Compound  Case  Functional  Remark  Segregation energy from the film's middle (negative if favorable) [eV per Sm]
t-HfO2 (101) slab in vacuum (P42/nmc, 6 cation layers)  indexed to lattice parameters 3.6, 3.6 and 5.2 Å, clean slab, each 45 Å² surface cell containing 1 O vacancy and 2 Sm on outermost-layer Hf sites  LDA on r2SCAN+rVV10 geometries  the same calculation in r2SCAN+rVV10 missed its lab check; the doped film is only metastable; the doped film is only metastable with the dopants in the middle  -0.824